First-principles data

Formula, Space group, Functional, Heat of formation [eV per atom]
CuGaSnSe4, "I-4, tetragonal", r2SCAN meta-GGA, -0.51